Calculated properties

Na$_{3}$LiH$_{8}$O$_{4}$Cl$_{4}$ (C2/m, #12) by GGA-PBE -> effective mass of electrons 0.46 mₑ
BaSrHfTiO$_{6}$ (I-4, #82) by GGA-PBE (remark: doubtful) -> effective mass of electrons 0.71 mₑ
In$_{2}$GaAl$_{3}$P$_{3}$As$_{3}$ (Cm, #8) by GGA-PBEsol -> effective mass of electrons 0.10 mₑ
Zr$_{2}$SnPtS$_{8}$ (zirconium tin platinum sulfide) (C2/m, #12) by PBE+D3(BJ) (remark: doubtful) -> effective mass of electrons 0.55 mₑ
Pd$_{3}$P$_{2}$S$_{8}$ (P-3m1, #164), sheet, thickness of 2 layers by PBE+D3(BJ) -> effective mass of electrons 2.37 mₑ
WMoO$_{6}$ (tungsten molybdenum oxide) (Pm, #6) by LDA (remark: doubtful) -> effective mass of electrons 0.70 mₑ
Sn$_{3}$Si$_{3}$N$_{8}$ (Pm, #6) by r²SCAN -> effective mass of electrons 0.31 mₑ
Mo$_{3}$S$_{4}$Se$_{2}$ (Cm, #8) by r²SCAN (remark: doubtful) -> effective mass of electrons 0.60 mₑ
In$_{3}$GaSe$_{3}$S (Cm, #8) by r2SCAN+D3(BJ) -> effective mass of electrons 0.15 mₑ
BaSrHf2O6 (I-42m, tetragonal) by GGA-PBEsol -> effective mass of electrons 0.64 mₑ
ScGe$_{2}$SbSe$_{5}$ (P3m1, #156) by r²SCAN (remark: doubtful) -> effective mass of electrons 0.31 mₑ
BaTeS$_{2}$ (P-42$_{1}$m, #113) by GGA-PBE -> effective mass of electrons 0.68 mₑ